First-principles data

Pt2AgCu3 (010) surface (Amm2, #38), 7.4 Å film by EAM (force field) → surface formation energy 1.87 J/m²
CrB-type NbB (Cmcm), (001) surface, 9.5 Å film by MACE-MPA-0 (machine-learned potential) → surface formation energy 2.88 J/m²
In2SiGeO7 (Imma, #74) by PBE → reciprocal of the direction-averaged inverse hole effective mass 4.459 m₀, G_VRH 81.22 GPa, Young's modulus (Voigt–Reuss–Hill average) 215.4 GPa, highest phonon frequency at q = 0 for the cell used in the calculation 823.8 1/cm, Poisson's ratio (Voigt–Reuss–Hill average) 0.326, aggregate compressional wave velocity VP 6.998 km s⁻¹
HfZrNb4C2N4 (C2/m, #12) by MACE-MPA-0 (machine-learned potential) → V/N 11.5 Å³ per atom
Al3Co (111) surface (Pm-3m, #221), 6.5 Å film by SevenNet-0 (machine-learned potential) → surface formation energy 0.63 J/m²
HgTiN2 (P3m1, #156) by PBE (remark: doubtful) → εs 23.5
ordered Ge0.25Si0.75 (P3m1, #156), P incorporated on the Si sublattice (site 6 of 9), 2.78% P by PBEsol → a 3.867 Å, lattice parameter c 19.05 Å, doped-site bond distance d_avg, averaged over the 4 nearest neighbours 2.354 Å, lattice volume change on a per-atom basis -0.317 %
In7Bi (P-6m2, #187), neutral In monovacancy (site 1 of 3), 24-atom cell, In-rich by PBEsol → energy of formation 0.39 eV
β-GaSe, 2D sheet, 1 layer by PET-MAD-S 1.6+D3(BJ) (machine-learned potential) → cleaving energy 0.30 J/m²
Pt5Ga3 (Cmmm), Zn substituting for Ga (next to 2 Ga and 10 Pt), 1 in 12 by PBEsol → DOS within ~0.4 eV of EF 0.280 states/eV per atom
Zr4CN3 (Pm-3m, #221) by PET-OMAD-S (machine-learned potential) → heat of formation -1.75 eV per atom
ordered Ge0.5Si0.5O2 (P-421m, #113), neutral Ge monovacancy, 24-atom cell, from the pure elements by MACE-MPA-0+D3(BJ) (machine-learned potential) → energy of formation 10.95 eV
CoPd3Si8 (Pmmm, #47) by SevenNet-0 (machine-learned potential) → V/N 15.5 Å³ per atom
Hg3S2Te (11-20) surface (P3m1, #156), 8.5 Å film by PBE+D3(BJ) → electron affinity 4.38 eV
ScGe2SbTe5 (P3m1, #156) by rSCAN → calculated largest gap near EF 0.355 eV, calculated HOMO-LUMO energy gap ΔEHL 0.355 eV
ordered GaAs0.2Sb0.8 (100) surface (Imm2, #44), 8.7 Å film by PBE → ionisation energy 4.60 eV
Fe2Co5 (100) surface (C2/m, #12), 11.8 Å film by PBE → WF 4.26 eV
HfZrCN (110) surface (P4/mmm, #123), 9.2 Å film by PBE → average nearest-neighbor distance ⟨dNN⟩ 2.222 Å, film thickness measured between the outermost atomic centers 7.088 Å, closest atom–atom distance 2.125 Å
Mg2SSe (R3m), neutral S vacancy (site 2 of 2), 32-atom cell by r2SCAN → mean outward relaxation of the nearest neighbours around the defect -0.138 Å, maximum host-atom displacement Δr_max 0.263 Å
Ru2CoNi3Al6 (010) surface (Cmmm, #65), 18.7 Å film by r2SCAN+rVV10 → WF 5.00 eV
CdSnTe3 (R3m), Sb substituting for Sn, 14.3% Sb by WC → DOS within ~0.4 eV of EF 0.569 states/eV per atom
MoS2, neutral Mo monovacancy in a sheet, under +1.5% of biaxial strain in its plane, 36-atom cell by PBE → ionisation energy 5.67 eV
YSc3InN5 (010) surface (Imm2, #44), 9.2 Å film by optB88-vdW (remark: doubtful: it includes the strain energy of another functional's geometry) → surface formation energy 1.22 J/m²
simple cubic Ge, neutral Ge vacancy, 32-atom cell by PBE → DOS within ~0.4 eV of EF 0.499 states/eV per atom
Hf2ZrSe6, sheet by HSE06@PBE → calculated VBM–CBM gap 1.26 eV
Ir4NiPd3Ge3Si5 (Pm, #6) by r2SCAN → DOS within ~0.4 eV of EF 0.263 states/eV per atom, excess enthalpy over a mechanical mixture of Pm Ir4Ni4Ge3Si5 and Pm Ir4Pd4Ge3Si5 9.964 meV per atom
IrAl3 (P63/mmc), (11-20) surface, 4.3 Å film by LDA → DOS within ~0.2 eV of EF 0.371 states/eV per atom
NbZrZn2 (Cmm2, #35) by PBE+SOC → DOS within ~0.4 eV of EF 0.713 states/eV per atom
ordered Ge1.5Si1.5N4 (P-6, #174), C incorporated on the N sublattice (next to 1 Ge and 2 Si), 1 in 24 by WC → total magnetization of the cell 1 μB, maximum atom-resolved spin moment 0.237 μB
ScBS3 (I-4m2, #119), Ge incorporated on the B sublattice, 1 in 5 by PBEsol → a 3.427 Å, lattice parameter c 14.91 Å, doped-site bond distance d_avg, averaged over the 4 nearest neighbours 2.332 Å, lattice volume change on a per-atom basis 3.396 %
PbHfS3 (010) surface (Pnma, #62), 3.8 Å film by HSE06@PBE → calculated VBM–CBM gap 3.42 eV
Bi2RuFeO6 (R3, #146), neutral Li at an interstitial site, 30-atom cell by AM05 (remark: not the ground state) → DOS within ~0.4 eV of EF 0.556 states/eV per atom, DOS spin polarization near EF -22.51 %, total magnetization of the cell 14.14 μB, maximum atom-resolved spin moment 3.656 μB